DFT results

formula & space group & method & calculated smallest direct gap [eV] \\
\hline
CsRbMg2P2 & P4mm, #99 & hybrid DFT (HSE06) & 2.307 \\